At the HISS level, a thin film exposing the (100) face of Al₂Mo₂Ti (slab thickness of about 10 Å, indexed in the ordered cell, Al atoms nearest the surface replaced with Pt) shows a calculated E_gap of 0.00 eV.

At the LDA level, Co11Pb4Si (space group Pm-3m) shows a calculated E_gap of 0.00 eV.

According to HSE06, monoclinic AuInPd₄ (100) (space group C2/m) (4.2 Å thick layer) has a calculated E_gap of 0.00 eV.

At the HSE06 level, trigonal AlGa₃P₂Sb₂ (112̄0) (space group P3m1) (6.1 Å thick layer) shows a calculated E_gap of 1.03 eV.

According to PBEsol+D3(BJ), monoclinic BiLa₂O₈Sb (space group C2) has a calculated E_gap of 1.38 eV.

According to LDA, the (10-10) surface of Mg6PtGa2 (space group P-62m) (20.1 Å film) has a calculated E_gap of 0.00 eV.

According to PBEsol, the (10-11) surface of Y2Se3 (space group R-3c) (5.9 Å film) has a calculated E_gap of 1.32 eV.

At the PBEsol level, a thin film exposing the (110) face of Au₃Hf₂ (≈7 Å thick, Au → Ag substitution at the outermost Au sites) shows a calculated E_gap of 0.00 eV.